Simulation summary

According to transition-state theory on ωB97M-V//r2SCAN+rVV10, the reaction O-H* + Ru(dmbd)(CO)3 → O-Ru(CO)3(dmbd·H)* (Ru(dmbd)(CO)3 = tricarbonyl(2,3-dimethylbutadiene)ruthenium) at a full inhibitor layer of acetic acid (bound by AcOH + OH* → C2H3O2* + H2O; 3.4 per nm²) on amorphous SiO2 with 4.1 OH/nm² (10 Pa gas pressure, 1.45 nm² cell) (remark: not checked against measurements; one patch of a glass that a learned potential made; the slab has a lower form; with estimated vibrations) has a log10 of the net rate per site in s⁻¹, ignoring competing reactions (150 °C) of -24.2, a log10 of the net rate per site in s⁻¹, ignoring competing reactions (250 °C) of -19.7 and a log10 of the net rate per site in s⁻¹, ignoring competing reactions (350 °C) of -16.6.